Simulation summary

r2SCAN predicts that Ca3HfSn2N6 (space group C2/m) has a density of 6.535 g/cm³, a mean distance to the nearest neighbour of 2.298 Å, a lattice constant a of 5.714 Å, a lattice constant b of 9.895 Å, a lattice constant c of 5.891 Å and a β of the conventional cell of 108.9 °. r2SCAN predicts that NbPb2 (space group Fddd) has a density of 11.54 g/cm³, a mean distance to the nearest neighbour of 2.959 Å, a lattice constant a of 5.859 Å, a lattice constant b of 10.07 Å, a lattice constant c of 19.80 Å and a mean distance from Pb to its 15 nearest neighbours of 3.468 Å. r2SCAN predicts that AuCu4Mg3Zn (space group Fmm2) has a density of 7.400 g/cm³, a mean distance to the nearest neighbour of 2.613 Å, a lattice constant a of 3.752 Å, a lattice constant b of 12.03 Å, a lattice constant c of 11.72 Å and a mean distance from Zn to its 12 nearest neighbours of 2.743 Å. PBEsol gives BiSbO3 (space group P2_1) a density of 7.966 g/cm³, a mean distance to the nearest neighbour of 2.089 Å, a lattice constant a of 5.691 Å, a lattice constant b of 8.135 Å, a lattice constant c of 7.387 Å and a β of the conventional cell of 112.6 °. r2SCAN predicts that CdSbO3 (space group R3) has a density of 6.929 g/cm³, a mean distance to the nearest neighbour of 2.083 Å, a lattice constant a of 5.668 Å, a lattice constant c of 14.58 Å and a mean distance from Sb to its 6 nearest neighbours of 2.150 Å. PBEsol gives RhNi3Ag2 (space group P1) a density of 10.46 g/cm³. r2SCAN+rVV10 predicts that Ni2BrCl3 (space group P1) has a density of 4.010 g/cm³, a mean distance to the nearest neighbour of 2.209 Å, a mean distance from Cl to its 2 nearest neighbours of 2.193 Å and a mean distance from Br to its 2 nearest neighbours of 2.323 Å. PBEsol gives Eu2BiSb2 (space group Immm) a density of 8.460 g/cm³, a mean distance to the nearest neighbour of 3.184 Å and a mean distance from Eu to its 8 nearest neighbours of 3.321 Å. r2SCAN+D3(BJ) gives Bi5SbS9 (space group Cm) a density of 6.229 g/cm³, a mean distance to the nearest neighbour of 2.736 Å, a lattice constant a of 20.77 Å, a lattice constant b of 3.989 Å, a lattice constant c of 9.647 Å and a β of the conventional cell of 103.9 °. HSE06 predicts that Cd4OSe3 (space group Pmn21) has a density of 5.772 g/cm³, a mean distance to the nearest neighbour of 2.383 Å, a lattice constant a of 8.316 Å, a lattice constant b of 7.198 Å, a lattice constant c of 6.753 Å and a mean distance from Se to its 4 nearest neighbours of 2.662 Å. r2SCAN+rVV10 predicts that Si8Se3S (space group Cm) has a density of 3.046 g/cm³, a mean distance to the nearest neighbour of 2.278 Å, a lattice constant a of 7.800 Å, a lattice constant b of 7.141 Å, a lattice constant c of 9.858 Å and a β of the conventional cell of 101.4 °. HSE06 predicts that K3Ag2AuAs2 (space group C2/m) has a density of 4.970 g/cm³, a mean distance to the nearest neighbour of 2.889 Å, a lattice constant a of 10.70 Å, a lattice constant b of 6.015 Å, a lattice constant c of 8.030 Å and a β of the conventional cell of 118.5 °.